Y-doped wurtzite Al0.67Sc0.33N with Y on 16.7% of cation sites (biaxially strained (0%) (0001) film, single Al24Sc16Y8N48 SQS, coherent polarization reversal through the layered hexagonal phase) was studied in HSE06 on r2SCAN+rVV10 geometries (remark: not checked against measurements), where its switching barrier equals 172.0 meV per formula unit. Within harmonic transition-state theory on rev-vdW-DF2, the reaction MoBr4* → MoBr3* + Br* on Si-terminated Mo3Si(110) precovered with 14.8 H per nm² (1.35 nm² cell) (remark: this method missed its lab check on clean surfaces' barriers; the layer rearranges into a higher form than its reference, and a lower one may exist; an adsorbed state may be short-lived; may be too fast, as any rise to the separated fragments isn't counted) is found to have a log10 of the forward rate constant in s⁻¹ (200 °C) of 9.3, a log10 of the forward rate constant in s⁻¹ (300 °C) of 9.9 and a log10 of the forward rate constant in s⁻¹ (400 °C) of 10.3. Within HSE06-D3(BJ)//r2SCAN+rVV10 with a CCSD(T) cluster correction, the etch step (*O)3Si(CH3) + HF(g) + HF(g) → (*O)2SiF(CH3) + *OH + HF(g) (HF breaking the Si-O back bond, with a second HF as the proton's relay) on α-cristobalite SiO2(101) with a surface Si-CH3 density of 4.9 nm⁻² (A_cell = 1.63 nm²) (remark: not checked against measurements; a better way to the gas may need less) is found to have a desorption energy of the gaseous product of 0.15 eV. An O atom (bonded to 3 Ga; 3.02 Å from the defect) at an O vacancy holding two H (charge 0; as two H on metals; the missing O was bonded to 1 In, 1 Ga and 1 Zn; nearest metals Ga at 1.7 Å, Zn at 2.1 Å, In at 2.3 Å, Ga at 3.3 Å and Ga at 3.7 Å) in amorphous In-Ga-Zn oxide (In:Ga:Zn = 1:4:1) was studied in DFT-r2SCAN (remark: not checked against measurements; a learned potential made the glass; with the core hole its sign may differ), where its initial-state O 1s binding-energy shift (relative to its element's mean in the defect-free film) equals -0.12 eV and its initial-state O 1s binding-energy shift (relative to the same atom without the defect) equals 0.04 eV. N substituting for O at the 180° domain wall on (010) in ferroelectric orthorhombic (Pca2_1) Hf0.5Zr0.5O2 (with the tetragonal pattern kept and the polar layers in register, cations ordered in planes that alternate along c, at -1% biaxial strain across the polar axis, charge -1, defect at (0.25, 0.75, 0.25) of the non-polar parent's cell, 3-fold O site, one defect per 53 Å² of wall, wall moving with oxygen staying in its cation tetrahedron) was studied in r2SCAN on r2SCAN+rVV10 geometries (remark: not checked against measurements; the wall slides freely from some places; uncorrected for its images' field, which can attract the wall), where its highest overall climb for the wall to pass the defect (easier direction) equals 0.415 eV and its highest overall climb for the wall to pass the defect (harder direction) equals 0.450 eV. Within PBEsol on r2SCAN+rVV10 geometries, a metal–ferroelectric–metal stack (P4mm PbZr0.5Ti0.5O3 (001) film, RhAl (001) electrodes with Rh termination, short-circuited) (17 cation planes thick, ending in (Zr,Ti)O2, ordered alloy, CsCl-type RhAl strained to fit the film, abrupt single-domain model) (remark: not checked against measurements; the electrode is strained by up to 5.2%; carriers spilled into the film in r2SCAN+rVV10, so barriers and fields reflect a pinned band edge, not the interface) is found to have an out-of-plane electric field in the film (negative if it opposes the polarization) of -3.9 MV/cm. Within DD-r2SCAN, a tungsten–silicon defect pair (W_Hf–Si_Hf) in ordered Hf0.5Zr0.5O2 (Pc, #7) (ordered alloy, lowest-energy configuration for each charge state) (remark: not checked against measurements) is found to have a relaxation volume (charge +1, Fermi level at the valence band top) of -2.9 Å³ and a relaxation volume (charge +1, Fermi level at the conduction band bottom) of -0.8 Å³. An O atom (of a hydroxyl; neighbours In at 2.13 Å (which has 5 O), In at 2.14 Å (6 O); H at 0.977 Å; 0.98 Å from the defect) at interstitial H (charge +1; as a hydroxyl; nearest metals In at 2.6 Å, In at 2.8 Å, In at 2.8 Å, Ga at 3.3 Å and In at 3.6 Å) in amorphous In-Ga oxide (In:Ga = 2:1) (1 eV broadening, energy scale calibrated to ZnO's measured peak) was studied in r2SCAN with a full core hole (remark: such values missed their lab check; a learned potential made the glass), where its onset of the O K-edge absorption (where the cross-section reaches 0.25 Mb) equals 532.59 eV, its centroid of the O K-edge absorption (over 528 to 548 eV) equals 539.37 eV, its peak energy of the O K-edge absorption (1st of 5 peaks) equals 533.6 eV, its peak energy of the O K-edge absorption (2nd of 5 peaks) equals 536.5 eV, its peak energy of the O K-edge absorption (3rd of 5 peaks) equals 537.8 eV and its peak energy of the O K-edge absorption (4th of 5 peaks) equals 539.2 eV. Within HSE06 + one-dimensional multiphonon theory, an antimony substitutional on hafnium in hafnon (HfSiO4) (spin magnetic moments of 0 and 1 μB in charge states +1 and 0, respectively) (remark: one charge is never the lowest (negative U); from an extrapolated curve; other routes probably dominate; such values missed their lab check badly, and real capture can be far faster) is found to have a direct multiphonon capture cross-section at 300 K (electron capture at charge +1) of 1.4e-23 cm², a direct multiphonon capture cross-section at 150 K (electron capture at charge +1) of 3.8e-24 cm², a direct multiphonon capture cross-section at 450 K (electron capture at charge +1) of 1.3e-22 cm², a direct multiphonon capture coefficient at 300 K (electron capture at charge +1) of 6.6e-17 cm³/s and an activation energy of the capture cross-section near 300 K (electron capture at charge +1) of 0.11 eV. An O atom (bonded to 1 Ga and 2 Zn; 3.54 Å from the defect) at an O vacancy (charge 0; the missing O was bonded to 1 Ga and 2 Zn; nearest metals Zn at 1.6 Å, Zn at 1.6 Å, Ga at 1.6 Å, Zn at 3.2 Å and Zn at 3.4 Å) in a-GaZnO (Ga:Zn = 1:5) was studied in DFT-r2SCAN (remark: not checked against measurements; a learned potential made the glass; with the core hole its sign may differ), where its initial-state O 1s binding-energy shift (relative to its element's mean in the defect-free film) equals -0.32 eV and its initial-state O 1s binding-energy shift (relative to the same atom without the defect) equals -0.10 eV. Within DFT-PBEsol, Hf0.5Zr0.5O2 (polar orthorhombic Pca2₁) doped with Ba on 6.25% of the cation sublattice and charge-balanced by vacancies on 3.12% of O sites (film orientation (111), 0% biaxial strain, Hf15Zr15Ba2O62 simulation cell, one quasi-random structure) (remark: not checked against measurements) is found to have a mean static permittivity (at fixed strain) of 24.9, a static permittivity normal to the film (at fixed strain) of 25.6, a mean optical permittivity of 5.26, a static permittivity along the long axis a (at fixed strain) of 22.6, a static permittivity along b (at fixed strain) of 25.2 and a static permittivity along the polar axis c (at fixed strain) of 26.8. Within CCSD(T)//ωB97X-D3(BJ), the gas-phase dissociative ionization e⁻ + GaMe(NEt2) → GaMe + NEt2⁺ (rearranged) + 2 e⁻ (remark: not checked against measurements) is found to have a thermochemical threshold energy at 0 K of 6.71 eV. The etch step *Ga + *OH + HCl(g) + H2O(g) → *Ga-Cl + H2O(g) + H2O(g) (HCl turning OH into H2O, with H2O as the proton's relay) on beta-Ga2O3(010) bearing 5.8 terminal OH/nm² and 5.8 bridging OH/nm² (A_cell = 1.37 nm²) was studied in r2SCAN+rVV10 (remark: not checked against measurements), where its co-adsorption energy of both molecules before reaction (negative if bound) equals -1.36 eV, its reaction energy (from the separated reactants to the separated products) equals 0.01 eV, its reaction energy (from the separated reactants to the separated products, at the best site found) equals -0.61 eV and its reaction energy (from the separated reactants to the adsorbed products, before desorption) equals -2.08 eV. Within rev-vdW-DF2, inward diffusion of O at the Si-terminated (021) facet of C49-TiSi2 (axes a < c < b, the most weakly bound atom of an adsorbed layer of 9.8 O atoms/nm² (8 per cell), with the others left on the surface, from its most stable site up to 2.37 Å deep to that 2.37 to 4.73 Å deep) (remark: not checked against measurements; the real surface would probably be partly covered by its own adatoms; the layer reconstructs the surface, and other reconstructions may be lower; a whole plane shifted sideways, so it may depend on the slab's size; metastable, as a structure with another adatom moved lies over 1 eV lower) is found to have an overall barrier (without zero-point energy) of 1.64 eV, a zero-point correction to the barrier of -0.03 eV and a rate prefactor (300 °C) of 8.3e+12 s⁻¹. Within DFT-r2SCAN, GaAs:Hg (F-43m, N_Hg = 6.9×10²⁰ cm⁻³, 3.12% of Ga sites) (neutral dopants in a periodic supercell, undoped r2SCAN lattice parameters) (remark: not checked against measurements) is found to have a calculated change in the band gap from the dopants' lattice strain alone of -0.053 eV. Within DFT-HSE06, a mercury substitutional on titanium in tetragonal SrTiO3 (I4/mcm, #140) (spin state with total moment 1 μB for defect charge +1 and 0 μB for defect charge 0, metastable form of the defect at charge +1) (remark: one charge is never the lowest (negative U); depends on the cell's size; may include a distortion of the host itself) is found to have a mass-weighted displacement ΔQ between the charge states (+1/0) of 4.75 amu^½ Å and a largest displacement of an atom between the charge states (+1/0) of 0.33 Å.